| formula | space group | case | theory | remark | result |
|---|---|---|---|---|---|
| V2GaC | P6_3/mmc | - | r2SCAN+SOC | - | near-Fermi-level density of states (DOS, window half-width ≈ 0.4 eV) 0.559 states/eV per atom |
| Sc2Hf2Ir3 | R-3m | Pd at the Ir position (11-fold site), substitution level 1/21 | DFT-HSE06 | - | near-Fermi-level density of states (DOS, window half-width ≈ 0.4 eV) 0.258 states/eV per atom |
| Rh8Pd | I4/mmm | - | DFT-HSE06 | - | near-Fermi-level density of states (DOS, window half-width ≈ 0.4 eV) 1.025 states/eV per atom |
| NbMoCo8Al2 | P3m1 | neutral Mo-on-Al antisite (next to 3 Al, 12 Co and 1 Mo), 36-atom cell | DFT-PBEsol | - | near-Fermi-level density of states (DOS, window half-width ≈ 0.4 eV) 1.346 states/eV per atom; spin polarization near the Fermi level -5.71 %; max. atomic spin moment m_s 0.774 μB |
| Mn3TeO8 | C2/m | N substituting for O (site 1 of 3), 12.5% N | rVV10 | not the ground state; doubtful: this method may have relaxed the cell to another structure than the given one | near-Fermi-level density of states (DOS, window half-width ≈ 0.4 eV) 0.398 states/eV per atom; spin polarization near the Fermi level -14.59 %; total magnetic moment per cell 7.915 μB; max. atomic spin moment m_s 2.563 μB |
| Au2In2SnSb | P-4m2 | Ge at the Sb position, substitution level 1/4 | DFT-HSE06 | - | near-Fermi-level density of states (DOS, window half-width ≈ 0.4 eV) 0.359 states/eV per atom |
| Mn | Cmcm | neutral B interstitial, 24-atom cell | DFT-r2SCAN | - | near-Fermi-level density of states (DOS, window half-width ≈ 0.4 eV) 1.140 states/eV per atom |
| hexagonal dichromium nitride | - | In at the Cr position, substitution level 1/18 | vdW-DF-cx | - | near-Fermi-level density of states (DOS, window half-width ≈ 0.4 eV) 1.024 states/eV per atom |
| NbSi | P2_13 | Ta at the Nb position, substitution level 1/16 | WC | - | near-Fermi-level density of states (DOS, window half-width ≈ 0.4 eV) 0.508 states/eV per atom |
| 1T-tantalum disulfide | - | Zn at the Ta position, with 25% zinc | HSE12s | - | near-Fermi-level density of states (DOS, window half-width ≈ 0.4 eV) 0.244 states/eV per atom |
| Mn4Al13Si4 | I-4m2 | Cu at the Mn position, substitution level 1/8 | DFT-HSE06 | - | near-Fermi-level density of states (DOS, window half-width ≈ 0.4 eV) 0.311 states/eV per atom; spin polarization near the Fermi level 10.13 %; total magnetic moment per cell 18.13 μB; max. atomic spin moment m_s 3.116 μB |
| Hf4SnSe8Te2 | P3m1 | Sb substituting for Te (site 1 of 2), 1 in 6 | r2SCAN+D3(BJ) | - | near-Fermi-level density of states (DOS, window half-width ≈ 0.4 eV) 0.135 states/eV per atom |
| LaPt2ZnSi | P4/nmm | Al at the Zn position, with 12.5% aluminum | DFT-r2SCAN | - | near-Fermi-level density of states (DOS, window half-width ≈ 0.4 eV) 0.650 states/eV per atom |
| Ta2W3 | R-3m | neutral W vacancy defect (next to 4 Ta and 4 W), supercell of 35 atoms | r2SCAN+SOC | - | near-Fermi-level density of states (DOS, window half-width ≈ 0.4 eV) 0.555 states/eV per atom |
| Zr3S2Te4 | P3m1 | Se substituting for S (site 1 of 2), 25% Se | v2-sregTM | - | near-Fermi-level density of states (DOS, window half-width ≈ 0.4 eV) 0.264 states/eV per atom |
| Fe3Co3PdNi9 | Pm | Ag substituting for Co (next to 1 Co, 2 Fe, 7 Ni and 2 Pd), 1 in 6 | DFT-r2SCAN | - | near-Fermi-level density of states (DOS, window half-width ≈ 0.4 eV) 0.768 states/eV per atom; spin polarization near the Fermi level -65.66 %; total magnetic moment per cell 40.24 μB; max. atomic spin moment m_s 3.142 μB |
| D022 tantalum trialuminide | - | - | r2SCAN-L | - | near-Fermi-level density of states (DOS, window half-width ≈ 0.4 eV) 0.174 states/eV per atom |
| ZrMn2Pd9 | P4/mmm | neutral Mn vacancy defect, supercell of 24 atoms | DFT-r2SCAN | - | near-Fermi-level density of states (DOS, window half-width ≈ 0.4 eV) 0.744 states/eV per atom; spin polarization near the Fermi level -8.69 %; total magnetic moment per cell 14.03 μB; max. atomic spin moment m_s 4.123 μB |
| BaRhPt2Ga4 | R-3m | neutral Pt vacancy defect, supercell of 32 atoms | r2SCAN+SOC | - | near-Fermi-level density of states (DOS, window half-width ≈ 0.4 eV) 0.385 states/eV per atom |
| LaPdMnGe2 | I-4m2 | neutral antisite Pd on the Ge sublattice, supercell of 25 atoms | DFT-PBEsol | - | near-Fermi-level density of states (DOS, window half-width ≈ 0.4 eV) 0.617 states/eV per atom; spin polarization near the Fermi level 1.41 %; total magnetic moment per cell 17.46 μB; max. atomic spin moment m_s 3.479 μB |
| Ba3AsO | Pm-3m | - | DFT-r2SCAN | - | near-Fermi-level density of states (DOS, window half-width ≈ 0.4 eV) 0.489 states/eV per atom |
| Sr2Au2Al | C2/m | neutral Al-on-Au antisite (9-fold site), 30-atom cell | WC | - | near-Fermi-level density of states (DOS, window half-width ≈ 0.4 eV) 0.634 states/eV per atom |
| InB3P2As2 | Amm2 | - | r2SCAN+D3(BJ)-ATM+SOC | - | near-Fermi-level density of states (DOS, window half-width ≈ 0.4 eV) 0.037 states/eV per atom |
| NbW3S3Se5 | Pm | - | HSE12s | - | near-Fermi-level density of states (DOS, window half-width ≈ 0.4 eV) 0.189 states/eV per atom |
| Ba5Sr3Ca2Zn2 | Imm2 | - | DFT (LDA) | - | near-Fermi-level density of states (DOS, window half-width ≈ 0.4 eV) 1.174 states/eV per atom; E_mix (ref. Ba4CaZn and Sr4CaZn, both P4/mmm) 0.189 meV per atom |
| discandium carbide | P-3m1 | Co at the Sc position, substitution level 1/18 | DFT-HSE06 | - | near-Fermi-level density of states (DOS, window half-width ≈ 0.4 eV) 0.416 states/eV per atom |
| Zr5TaSb2 | C2/c | P substituting for Sb, 1 in 8 | r2SCAN+SOC | - | near-Fermi-level density of states (DOS, window half-width ≈ 0.4 eV) 0.764 states/eV per atom |
| AgCu3 | P4/mmm | neutral Ag vacancy defect, supercell of 32 atoms | SOGGA | - | near-Fermi-level density of states (DOS, window half-width ≈ 0.4 eV) 0.297 states/eV per atom |
| Mg9LaSc2 | C2/m | - | DFT-PBEsol | - | near-Fermi-level density of states (DOS, window half-width ≈ 0.4 eV) 0.923 states/eV per atom |
| CoCu2Al2 | R3m | - | DFT-PBEsol | - | near-Fermi-level density of states (DOS, window half-width ≈ 0.4 eV) 0.635 states/eV per atom; spin polarization near the Fermi level -28.63 %; max. atomic spin moment m_s 0.910 μB |
| Y2Pt6P | C2/m | S at the P position, with 25% sulfur | DFT-PBEsol | - | near-Fermi-level density of states (DOS, window half-width ≈ 0.4 eV) 0.398 states/eV per atom |
| V7Rh | I4/mmm | Mo at the vanadium position (next to 1 Rh and 13 V), substitution level 1/28 | DFT-PBEsol | - | near-Fermi-level density of states (DOS, window half-width ≈ 0.4 eV) 0.932 states/eV per atom |